First-principles data

Compound; Space group; System; Functional; Result
Rh3Pb2S2; R-3m; Cd substituting for Pb (6-fold site), 1 in 8; r2SCAN; "a-axis lattice constant 5.721 Å; unit cell dimension c 13.96 Å; average of the 6 shortest interatomic distances from the doping site 2.881 Å; relative change in volume per atom -0.914 %"
orthorhombic B2NP; #26; -; r2SCAN; "a-axis lattice constant 2.884 Å; unit-cell edge length b 5.033 Å; unit cell dimension c 4.784 Å"
rhombohedral IrCo2Al4 intermetallic; #166; -; r2SCAN; "a-axis lattice constant 4.083 Å; unit cell dimension c 19.44 Å; crystallographic density Dx 7.420 g cm⁻³; average nearest-neighbor distance ⟨dNN⟩ 2.423 Å; shortest nearest-neighbor distance 2.394 Å"
monoclinic Nb6CP2; #12; Ti_Nb (14-fold site), 1 in every 18 substituted; r2SCAN; "a-axis lattice constant 10.42 Å; unit-cell edge length b 3.344 Å; unit cell dimension c 7.822 Å; average distance from the dopant site to its nearest neighbor 2.148 Å; relative change in volume per atom -0.315 %"
B8 magnesium telluride; -; Re_Mg, 1 in every 18 substituted; r2SCAN; "a-axis lattice constant 4.204 Å; unit cell dimension c 6.757 Å; average of the 6 shortest interatomic distances from the doping site 2.841 Å; relative change in volume per atom -1.529 %"
tetragonal Fe6CoPd3Ni2 intermetallic; #99; Cu_Pd (site 3 of 3), Cu doping level: 16.7%; r2SCAN; "a-axis lattice constant 2.655 Å; unit cell dimension c 21.11 Å; average of the 12 shortest interatomic distances from the doping site 2.653 Å; relative change in volume per atom -1.245 %"
trigonal tantalum tin platinum selenide TaSn2PtSe8; #156; -; r2SCAN+rVV10; "a-axis lattice constant 7.431 Å; unit cell dimension c 24.24 Å"
monoclinic La2Ru2CGe2; #12; B_C, 1 in every 4 substituted; r2SCAN; "a-axis lattice constant 11.43 Å; unit-cell edge length b 4.242 Å; unit cell dimension c 7.285 Å; average of the 2 shortest interatomic distances from the doping site 1.957 Å; relative change in volume per atom 0.489 %"
orthorhombic calcium gold nitride Ca2AuN; #63; Bi_Au, Bi doping level: 12.5%; r2SCAN; "a-axis lattice constant 3.547 Å; unit-cell edge length b 18.36 Å; unit cell dimension c 4.958 Å; average of the 13 shortest interatomic distances from the doping site 3.348 Å; relative change in volume per atom 2.071 %"
cubic magnesium hafnium tin oxide Mg4HfSnO8; #216; In_Sn, 1 in every 4 substituted; r2SCAN; "a-axis lattice constant 8.603 Å; average of the 4 shortest interatomic distances from the doping site 2.052 Å; relative change in volume per atom 0.500 %"
chalcopyrite silver aluminum diselenide; #122; Co_Al, Co doping level: 6.25%; r2SCAN; "a-axis lattice constant 5.992 Å; unit cell dimension c 10.94 Å; average of the 4 shortest interatomic distances from the doping site 2.361 Å; relative change in volume per atom -0.264 %"
MoGeSi; P4/mmm; W substituting for Mo (next to 8 Ge and 2 Si), 1 in 8; r2SCAN; "a-axis lattice constant 3.264 Å; unit cell dimension c 8.006 Å; average of the 10 shortest interatomic distances from the doping site 2.679 Å; relative change in volume per atom 0.048 %"
Bi3Te2Se; P-3m1; -; r2SCAN+rVV10; "a-axis lattice constant 4.351 Å; unit cell dimension c 24.31 Å"
KLaSn2O6; P4/mmm; -; r2SCAN; "a-axis lattice constant 4.055 Å; unit cell dimension c 8.167 Å; crystallographic density Dx 6.324 g cm⁻³; average nearest-neighbor distance ⟨dNN⟩ 2.186 Å; mean interatomic distance between potassium and its 12 nearest neighbouring atoms 2.997 Å"
hexagonal BaMgCu2 intermetallic; #194; Ag_Cu, 1 in every 16 substituted; r2SCAN; "a-axis lattice constant 4.557 Å; unit cell dimension c 11.18 Å; average of the 6 shortest interatomic distances from the doping site 2.764 Å; relative change in volume per atom 1.057 %"
orthorhombic ordered Sn0.1Ge0.9; #44; -; r2SCAN; "a-axis lattice constant 4.078 Å; unit-cell edge length b 20.40 Å; unit cell dimension c 5.765 Å"
cubic Ti2NbIn intermetallic; #225; Zr_Ti, 1 in every 16 substituted; r2SCAN; "a-axis lattice constant 6.621 Å; average of the 8 shortest interatomic distances from the doping site 2.922 Å; relative change in volume per atom 1.190 %"
orthorhombic nickel boride Ni5B3; #69; Au_Ni (4-fold site), 1 in every 20 substituted; r2SCAN; "a-axis lattice constant 7.387 Å; unit-cell edge length b 7.404 Å; unit cell dimension c 10.20 Å; average of the 4 shortest interatomic distances from the doping site 2.202 Å; relative change in volume per atom 3.385 %"
monoclinic AlB5N6; #5; Ga_B (site 2 of 3), 1 in every 20 substituted; r2SCAN; "a-axis lattice constant 8.447 Å; unit-cell edge length b 3.796 Å; unit cell dimension c 5.336 Å; average of the 4 shortest interatomic distances from the doping site 1.853 Å; relative change in volume per atom 3.014 %"
orthorhombic calcium tin hydride Ca5Sn3H; #69; Pb_Ca (4-fold site), 1 in every 20 substituted; r2SCAN; "a-axis lattice constant 11.39 Å; unit-cell edge length b 11.40 Å; unit cell dimension c 15.24 Å; average of the 4 shortest interatomic distances from the doping site 3.199 Å; relative change in volume per atom -0.617 %"
triclinic gold indium tin antimonide Au4In4Sn3Sb; #1; -; r2SCAN; "a-axis lattice constant 4.638 Å; unit-cell edge length b 8.093 Å; unit cell dimension c 8.378 Å"
tetragonal TiTa5Pt2 intermetallic; #115; -; r2SCAN; "a-axis lattice constant 5.154 Å; unit cell dimension c 5.106 Å"
rhombohedral palladium copper selenide Pd3CuSe6; #146; C_Se (site 1 of 2), 1 in every 24 substituted; r2SCAN; "a-axis lattice constant 6.382 Å; unit cell dimension c 16.63 Å; average of the 4 shortest interatomic distances from the doping site 2.048 Å; relative change in volume per atom -2.044 %"
monoclinic SrTiP2O8; #15; Si_P, 1 in every 8 substituted; HSE06; "a-axis lattice constant 16.61 Å; unit-cell edge length b 5.206 Å; unit cell dimension c 8.265 Å; average of the 4 shortest interatomic distances from the doping site 1.624 Å; relative change in volume per atom 0.458 %"
orthorhombic CsSr2SbO5; #71; -; r2SCAN; "a-axis lattice constant 4.104 Å; unit-cell edge length b 6.442 Å; unit cell dimension c 11.27 Å; crystallographic density Dx 5.682 g cm⁻³; average nearest-neighbor distance ⟨dNN⟩ 2.238 Å; mean interatomic distance between antimony and its 6 nearest neighbouring atoms 2.015 Å"
cubic potassium sodium iridium hydride K2NaIrH6; #225; -; HSE06; "a-axis lattice constant 8.048 Å; crystallographic density Dx 3.815 g cm⁻³; average nearest-neighbor distance ⟨dNN⟩ 1.984 Å; shortest nearest-neighbor distance 1.682 Å"
Sr2Bi2O2Te3; C2/m; -; HSE06; "a-axis lattice constant 14.46 Å; unit-cell edge length b 4.284 Å; unit cell dimension c 9.752 Å; crystallographic density Dx 6.520 g cm⁻³; average nearest-neighbor distance ⟨dNN⟩ 2.521 Å; conventional unit-cell parameter β 121.8 °"
chalcopyrite cadmium silicon diarsenide; -; Sr_Cd, 1 in every 8 substituted; HSE06; "a-axis lattice constant 6.020 Å; unit cell dimension c 10.83 Å; average of the 4 shortest interatomic distances from the doping site 2.879 Å; relative change in volume per atom 2.465 %"
ZrIrGa5; P4/mmm; Ta substituting for Zr, 1 in 4; PBEsol; "a-axis lattice constant 4.195 Å; unit cell dimension c 6.623 Å; average of the 14 shortest interatomic distances from the doping site 2.935 Å; relative change in volume per atom -1.050 %"
Ti3Sn; Pm-3m; Cd substituting for Sn, 1 in 8; r2SCAN; "a-axis lattice constant 4.150 Å; average of the 12 shortest interatomic distances from the doping site 2.937 Å; relative change in volume per atom -0.327 %"
monoclinic silver gold sulfide AgAuS; #11; As_S, 1 in every 12 substituted; r2SCAN+D3(BJ); "a-axis lattice constant 4.068 Å; unit-cell edge length b 5.996 Å; unit cell dimension c 5.791 Å; average of the 4 shortest interatomic distances from the doping site 2.504 Å; relative change in volume per atom -1.086 %"
rhombohedral lutetium scandium aluminum oxide Lu2ScAlO6; #146; Hf_Sc, 1 in every 4 substituted; HSE06; "a-axis lattice constant 5.328 Å; unit cell dimension c 15.54 Å; average of the 6 shortest interatomic distances from the doping site 2.140 Å; relative change in volume per atom 0.019 %"